free-standing (-101) slab of monoclinic (P21/c) ZrO2 with 8 cation layers, with 1 × (O added as a peroxide) on each face per 35 Å² cell by r2SCAN+rVV10 (remark: not checked against measurements) -> avg. bond length (cation layer no. 7 from the higher-vacuum-level surface) 2.142 Å, avg. bond length (cation layer no. 8 from the higher-vacuum-level surface) 2.121 Å